First-principles data

[sX-LDA] CaTiP2O8 (C2/m): theoretical minimum vertical band gap = 4.179 eV